{"compound": "vacant N site near the interface of Si3N4 on both polar faces of Al0.25Ga0.75N", "system": "5.0 Å into the a-Si3N4 layer from interface 1 with the (0001) metal face of Al0.25Ga0.75N, bonded to 3 Si", "method": "HSE06", "remark": "one site in one model; includes a wider rearrangement of the stack; this method missed its lab check; includes rebonding", "ε_vert(0→-1) − E_VBM(Al0.25Ga0.75N) [eV]": 4.37, "structural relaxation energy after vertical charging, q = 0 to q = -1 [eV]": 1.16, "ε_vert(-1→0) − E_VBM(Al0.25Ga0.75N) [eV]": 0.80, "structural relaxation energy after vertical charging, q = -1 to q = 0 [eV]": 2.41, "configuration coordinate displacement ΔQ for the 0/-1 transition [amu^½ Å]": 9.1}